* Al4Rb5F17 (P4/mmm): DFT-r2SCAN magnetic moment 0.00 μ_B/atom
* Bi2Ba4I (I-42d): DFT-r2SCAN max. atomic moment 0.08 μB, magnetisation μ_0M 0.04 T, unsigned degree of spin polarisation at E_F 86 %, FM stabilisation energy against the most favourable competing order 9 meV per magnetic atom
* MgCa7N (F-43m): r2SCAN+rVV10 enthalpy of formation -0.28 eV atom⁻¹
* BiLaS3 (Pnma): DFT-r2SCAN enthalpy of formation -1.46 eV atom⁻¹